DFT results

NaLa2FeO6 (R-3), Mn substituting for Fe, 1 in 4
functional: r²SCAN+rVV10
net spin magnetization integrated over the cell: 11 Bohr magnetons
largest local magnetic moment (spin contribution): 2.478 Bohr magnetons